Simulation summary

With r²SCAN, we obtain for tetragonal SrVRh2 intermetallic [No. 123] a Curie point T_c of 68 K, a T_ord (mean field) of 88 K, a Weiss constant θ of 88 K, a spin-wave stiffness of 571 meV Å² and an exchange stiffness coefficient of 2.4 pJ/m.